Within mBJ, Cu substituting for Ni in NiSnO3 in R3c (1 in 8) is found to have a calculated widest gap near the Fermi level of 1.694 eV and a calculated gap between filled and empty levels of 0.000 eV.
Within HSE06, a neutral Ni vacancy (next to 6 Ni and 6 Pt) in Pt7Ni5 in P2/m (24-atom cell) (remark: doubtful: the cells may be in different spin or electronic states, so their differences needn't come from the stated change) is found to have a density of states within about 0.4 eV of the Fermi level of 0.413 states/eV per atom, a spin polarisation near the Fermi level of -16.81 %, a net spin moment of the cell of 14.91 μB and a largest spin moment on one atom of 1.416 μB.
Within rVV10, a neutral H interstitial in W2VReS8 in Imm2 (24-atom cell, from the pure elements) is found to have a defect formation energy of 1.30 eV.
La substituting for Ba in Ba2Ir3O9 in I23 (1 in 4) was studied in BLYP, where its density of states within about 0.4 eV of the Fermi level equals 0.586 states/eV per atom.